Computed values

Task: estimate the hybrid DFT (HSE06) result for migration of the Sn interstitial in 4H-silicon carbide (path: the lowest for long-range travel within one plane, charge +2) (remark: not checked against measurements).
Answer: E_mig 3.78 eV

Q: What does rev-vdW-DF2//r2SCAN+rVV10 give for the reaction O-H* + HfCl4 → O-HfCl3* + HCl (first ligand exchange) on OH-covered bixbyite In2O3(111), bridging OH site density 3.4 per nm² (slab model with a 1.78 nm² lateral cell) (remark: r2SCAN+rVV10 missed its lab check on barriers; other bonds change too; the saddle may be that of another motion)?
A: The reverse activation energy from the adsorbed products is 0.08 eV and the effective energy barrier including the desorption step (largest climb from any state to any later state) is 1.44 eV.

Task: estimate the r2SCAN+rVV10 result for Ir_2 adsorbed on pristine rutile TiO2(110) (lowest-energy geometry found, no chemical reaction with the support) (remark: this method missed its lab check; depends on the slab's thickness).
Answer: cluster binding energy per atom vs. separated adatoms on the surface (positive = bound) 1.32 eV, energy to remove one atom from the cluster as an isolated adatom 2.63 eV, energy per atom relative to the bulk metal 3.59 eV and average binding energy per atom of the supported cluster, free-atom reference (positive = bound) 3.99 eV

Q: What does LAK on r2SCAN geometries give for a Ga atom (neighbours O at 1.83, 1.86, 1.87 and 1.91 Å; nearest metal Zn at 2.84 Å; 3.62 Å from the defect) at an O vacancy (charge +1; the missing O was bonded to 1 Ga and 2 Zn; nearest metals Zn at 1.6 Å, Ga at 1.8 Å, Zn at 2.4 Å, Ga at 3.2 Å and Zn at 3.4 Å) in amorphous Ga-Zn-O with Ga:Zn = 1:2 (remark: a learned potential made the glass; this form is never the stable one in HSE06)?
A: The s-orbital spin population in the atom's PAW sphere is -0.001 electrons, the atomic p spin population (PAW sphere) is -0.001 electrons and the l = 2 spin population in the atom's PAW augmentation sphere is 0.000 electrons.

Task: estimate the DD-RSH-CAM result for the point defect Tl_Si in c-silicon (remark: a charge may not be stable; this method missed its lab check).
Answer: max. stable charge state q 1 e and lowest stable net charge -1 e

Task: estimate the hybrid DFT (HSE06) result for an O vacancy near the interface of SiO2 on Si0.5Ge0.5(001) strained to Si (2.7 Å into the amorphous SiO2 from interface 1, at a site bonded to 2 Si) (remark: one site in one model).
Answer: net spin moment, q = +1 1 μB, shortest Si···Si separation across the vacancy, charge state +1 4.36 Å and largest Hirshfeld atomic magnetic moment, on Si, in charge state +1 0.68 μB

Q: What does r2SCAN on HSE06 geometries give for the Vac_N-O_N associate in sinoite (disilicon dinitride oxide) (charge +1, spin 1/2, about C1 symmetry, nucleus: N with 3 Si at 1.71 to 1.74 Å, 4.7 Å from the atom with the most spin) (remark: this charge is never the stable one)?
A: The ¹⁴N nuclear quadrupole coupling constant is -1.81 MHz and the integrated spin magnetization in the atom's Voronoi volume is 0.060 electrons.

Task: estimate the optB88-vdW//rev-vdW-DF2 result for a layer of adsorbed methylcyclopentadienyl on Rh(111) (slab area 1.57 × 10⁻¹⁴ cm² per cell) (remark: not checked against measurements; a forced packing, past saturation).
Answer: ΔE_f per adsorbate at 4.5 nm^-2 vs. CH4(g) and H2(g), mean 5.70 eV

Q: What does hybrid DFT (HSE06) give for the point defect Na_B in cubic boron arsenide (space group F-43m)?
A: The shortest Na–As separation, defect charge +1 is 2.41 Å, the off-center distance of the Na dopant, charge state +1 is 1.33 Å, the shortest Na–As separation, defect charge 0 is 2.37 Å, the off-center distance of the Na dopant, charge state 0 is 0.80 Å, the shortest Na–B separation, defect charge -1 is 2.33 Å and the off-center distance of the Na dopant, charge state -1 is 1.64 Å.

Q: What does RPBE ΔSCF on r2SCAN+rVV10 geometries give for a surface Al atom (bonded to 9 Al, and to C of the adsorbate; level with the adsorbate-free surface's top heavy atom) beside the adsorbed product of the step Ru(dmbd)(CO)3 → Ru(dmbd)(CO)2* + CO* (dmbd = 2,3-dimethylbutadiene) on bare Al(111) surface (at a coverage of 0.91/nm²) (remark: its lab check passed, but had no case like this; the product may have lower forms)?
A: The Al 2p3/2 XPS peak position on a Fermi-referenced binding-energy scale calibrated with one measured line is 72.92 eV and the aluminum 2p3/2 core-electron binding energy shift (ΔCEBE) from the same level in the substrate is 0.27 eV.

Q: What does HSE06 on r2SCAN geometries give for an In atom (neighbours O at 2.11, 2.13, 2.17, 2.17, 2.23 and 2.36 Å; nearest metal Zn at 2.92 Å; 5.3 Å from the defect) at an O vacancy (charge +1; the missing O was bonded to 2 In and 1 Ga; nearest metals Ga at 1.9 Å, In at 2.2 Å, In at 2.3 Å, Zn at 2.9 Å and In at 3.7 Å) in amorphous In-Ga-Zn-O (In:Ga:Zn = 1:2:1) (remark: not checked against measurements; a learned potential made the glass; this method's Ga and In couplings were 30 to 70% too small in two measured radicals; the isotropic part lacks core polarization; this form is never the stable one in HSE06)?
A: The ¹¹⁵In hyperfine tensor average (A_xx + A_yy + A_zz)/3 is 56.7 MHz, the principal value of A(¹¹⁵In) with the smallest magnitude is 54.0 MHz, the ¹¹⁵In hyperfine coupling tensor principal component (intermediate in magnitude) is 54.4 MHz and the ¹¹⁵In HFCC (largest-magnitude principal component) is 61.6 MHz.

Task: estimate the hybrid DFT (HSE06) result for the N_O-C_O associate in ordered Hf0.5Zr0.5O2 (space group Pc) (ordered alloy, ground-state structure in each charge state) (remark: not checked against measurements).
Answer: change in defect formation energy at -1.5% volumetric strain under hydrostatic deformation, charge state +1, Fermi level at the VBM 114 meV, change in defect formation energy at +1.5% volumetric strain under hydrostatic deformation, charge state +1, Fermi level at the VBM -126 meV, E_form(ε_biax = -2%) − E_form(ε_biax = 0), (001) plane, q = +1, E_F = E_V 596 meV, E_form(ε_biax = +2%) − E_form(ε_biax = 0), (001) plane, q = +1, E_F = E_V -618 meV, strain-induced shift in formation energy for charge state q = +1 with E_F at the valence band maximum, uniaxial stress along [100], ε = -1% 132 meV and strain-induced shift in formation energy for charge state q = +1 with E_F at the valence band maximum, uniaxial stress along [100], ε = +1% -136 meV

Q: What does r2SCAN+rVV10//PBE0-D3(BJ) give for the gas-phase reaction CH2CHCHO → CH2CH + HCO (remark: not checked against measurements)?
A: The heat of reaction, ΔH, at 298 K is 384.2 kJ mol⁻¹.

Task: estimate the HISS result for Zn on La's site in hexagonal La2O3 (space group P-3m1) (net spin 1 μB at charge 0 and 0 μB at charge -1) (remark: the same atoms are lower as another defect; such values missed their lab check).
Answer: vertical luminescence energy for conduction-band electron capture, initial defect charge 0 3.31 eV and vertical absorption energy for exciting an electron from the defect at charge -1 to the conduction band 5.70 eV

Task: estimate the r2SCAN+rVV10 result for bis(cyclopentadienyl)dihydridomolybdenum adsorbed on a full inhibitor layer of bis(dimethylamino)dimethylsilane (bound by SiMe2(NMe2)2 → SiC6H17N2* + ½ H2; 2.0 per nm²), less one molecule per cell, on bare Mo(110) (1.54 nm² cell) (remark: not checked against measurements).
Answer: molecular E_ads, negative for exothermic adsorption -2.19 eV

Task: estimate the ωB97M-V//r2SCAN+rVV10 result for the reaction PH3 → PH2* + H* (with the H going to the surface's O) on amorphous Al2O3 with 7.2 OH/nm² (1.11 nm² of surface per supercell) (remark: r2SCAN+rVV10 missed its lab check on barriers; one patch of a glass that a learned potential made; other bonds change too; the slab has a lower form).
Answer: E_TS relative to the separated reactants 0.99 eV

Task: estimate the r2SCAN+rVV10 result for bare m-WO3(001) with adsorbed AlCl3 (associative (non-dissociative) adsorption at 0.92 nm⁻²) (remark: not checked against measurements; counts from the monomer, though the vapour can be largely dimers).
Answer: adsorption energy, defined as E(adsorbate/surface) − E(surface) − E(free adsorbate) -2.12 eV

Q: What does DFT (LDA) give for tetragonal (P42/nmc) Hf0.5Zr0.5O2 with Ca on 6.25% of the cation sites and W on 6.25% of the cation sites (stress-free, one quasi-random Hf14Zr14Ca2W2O64 cell) (remark: the same calculation in r2SCAN+rVV10 missed its lab check; the tetragonal cell is distorted, and is tetragonal only on average)?
A: The direction-averaged clamped-strain static permittivity is 36.1, the smallest principal component of the clamped static dielectric tensor is 25.3, the median principal value of the static relative permittivity tensor, constant strain is 35.8 and the largest principal static ε_r at constant strain is 47.3.

Task: estimate the hybrid DFT (HSE06) result for N on O's site in amorphous In-Zn oxide (In:Zn = 2:1) (remark: a learned potential made the glass; not checked against measurements, and a related check on crystals missed).
Answer: standard deviation over sites of the reaction energy for filling the O vacancy from ½N2 (charge +2 when empty, -1 when filled, Fermi level at the CBM) 0.93 eV

Q: What does r2SCAN-D4/SMD//B3LYP-D4 give for HCl + Ti(NH2)3(NHTi(NH2)3) → TiCl(NH2)3 + Ti(NH2)4 (in water) (solutes in molecular (undissociated) form, 1 M in pure water, implicit solvation only) (remark: checked against only a few measurements)?
A: The Gibbs free energy of reaction at 25 °C is -90.9 kJ mol⁻¹.

Q: What does CCSD(T)//ωB97X-D3(BJ) give for gaseous CrO3 (name: chromium trioxide) (remark: not checked against measurements; a large triples correction)?
A: The ionisation energy (vertical) is 12.59 eV and the vertical EA is 3.19 eV.

Task: estimate the r2SCAN-D4//ωB97X-D3(BJ) result for the gas-phase dissociative ionization e⁻ + WCl5(NHMe2) → WCl4(NHMe2)⁺ + Cl + 2 e⁻ (remark: not checked against measurements).
Answer: thermochemical threshold at 0 K 10.15 eV

Q: What does r2SCAN-D4//PBE0-D3(BJ) give for the gas-phase reaction Ge(OtBu)4 → Ge(OtBu)3 + OtBu (remark: not checked against measurements)?
A: The ΔH_diss(298 K) of the bond is 360.5 kJ mol⁻¹.

Task: estimate the DFT (r2SCAN) result for an O atom (bonded to 2 In and 1 Ga; 3.15 Å from the defect) at an O vacancy (charge 0; the missing O was bonded to 1 In and 2 Ga; nearest metals Ga at 1.5 Å, Ga at 1.7 Å, In at 2.4 Å, In at 3.2 Å and Ga at 3.6 Å) in amorphous InGaZnO4 (cooled at 3 K/ps) (remark: not checked against measurements; a learned potential made the glass; with the core hole its sign may differ).
Answer: O 1s binding energy shift in the initial-state approximation, relative to the O mean in the pristine film -0.10 eV and O 1s binding energy shift in the initial-state approximation, relative to the same atom without the defect 0.08 eV

Task: estimate the DFT (r2SCAN) result for intermetallic LiPd2Sn (space group Fm-3m) (remark: not checked against measurements; the phonons aren't converged; the lattice has imaginary phonons at 295 K in one or more functionals).
Answer: e-ph coupling constant 0.450, transport e-ph coupling strength λ_tr 0.513 and ω_ln (log-averaged phonon frequency) 8.58 meV

Q: What does scalar-relativistic r2SCAN give for a neutral Sc atom interacting with a neutral Se atom in vacuum (spin treatment: unrestricted, state: lowest found)?
A: The net number of unpaired spins at a separation of 0.6 Å is 1, the net number of unpaired spins at a separation of 0.7 Å is 1, the net number of unpaired spins at a separation of 0.8 Å is 1, the net number of unpaired spins at a separation of 0.9 Å is 1, the net number of unpaired spins at a separation of 1 Å is 3 and the net number of unpaired spins at a separation of 1.1 Å is 3.

Task: estimate the optB88-vdW//rev-vdW-DF2 result for the dissociation of adsorbed CH3C(C)C(CH3)CO into adsorbed CH2C(C)C(CH3)CO and H on Ru(10-15) (remark: not checked against measurements).
Answer: ΔE_rxn (species adsorbed separately) -0.50 eV

Task: estimate the a collision-limit estimate on r2SCAN-D4//PBE0-D3(BJ) result for the gas-phase reaction CoBr → Co + Br (remark: not checked against measurements).
Answer: log10 of the upper limit to the high-pressure-limit rate constant (s⁻¹) at 200 °C -21.3, log10 of the upper limit to the high-pressure-limit rate constant (s⁻¹) at 300 °C -15.0 and log10 of the upper limit to the high-pressure-limit rate constant (s⁻¹) at 400 °C -10.6

Q: What does r2SCAN ΔSCF on r2SCAN+rVV10 geometries give for a C atom (in CH3; bonded to 3 H, and to Si of the surface; one of 2 alike) of reacted AlMe3 (split into CH3Al (on Co and Si) and 2 × CH3 (on Si)) on CoSi2(111) (bare, Si-Co-Si termination) (at a coverage of 0.91/nm²) (remark: its lab check passed, but had no case like this; other products may be lower)?
A: The C 1s XPS peak position on a Fermi-referenced binding-energy scale calibrated with one measured line is 283.34 eV.

Q: What does scalar-relativistic r2SCAN give for an isolated pair of neutral Na and Pb atoms (lowest electronic state found, classical scattering by the repulsive part of the potential, by centre-of-mass energy) (remark: not checked against measurements)?
A: The elastic momentum-transfer cross section Q_m at 100 eV is 3.97 Å², the elastic momentum-transfer cross section Q_m at 300 eV is 2.41 Å², the elastic momentum-transfer cross section Q_m at 1000 eV is 1.22 Å² and the elastic momentum-transfer cross section Q_m at 3000 eV is 0.605 Å².

Task: estimate the RPBE result for Rh_3/O-TiN(111) (full O layer on the next N sites) (lowest-energy geometry found, no chemical reaction with the support) (remark: the same calculation in r2SCAN+rVV10 missed its lab check; rests on an intact structure that is metastable against reacting with the surface; an idealized termination).
Answer: cluster binding energy per atom vs. separated adatoms on the surface (positive = bound) 0.68 eV, energy to remove one atom from the cluster as an isolated adatom 1.55 eV, energy per atom relative to the bulk metal 2.71 eV and average binding energy per atom of the supported cluster, free-atom reference (positive = bound) 2.28 eV

Task: estimate the r2SCAN+rVV10 result for Ba-substituted polar orthorhombic ZrO2 with Ba on 3.12% of cation sites and 1.56% of the O sites vacant to compensate it ((111) epitaxial film, biaxial strain of -1%, alloy modelled by one Zr31BaO63 SQS, spatially uniform switching by oxygen transit through the metal planes, via Pbcm) (remark: not checked against measurements).
Answer: polarization switching barrier 119.1 meV per formula unit, energy difference between the reversed and initial states at fixed dopant positions -2.5 meV per formula unit, half of the polarisation reversal 2P_s along the c-axis 61.8 μC cm⁻² and spontaneous polarization P_s perpendicular to the film plane 36.4 μC cm⁻²